Within r²SCAN, Au2Ba7In2 (space group Cmmm, no. 65) is found to have a net spin moment (with spin-orbit coupling) of 0.49 μB per formula unit.